[r2SCAN+rVV10] a-HfO2 (6.7 OH/nm²), reaction C6H11O* + H2O → C6H12O + OH* at a full inhibitor layer of 3-hexyne (bound by hexyne + H* → C6H11*; 2.5 per nm²), 1.19 nm² of surface per supercell (remark: one patch of a glass that a learned potential made): Bader partial charge on the reacting Hf atom in the transition-state structure = 2.74 e, Bader partial charge on the reacting H atom in the transition-state structure = 0.63 e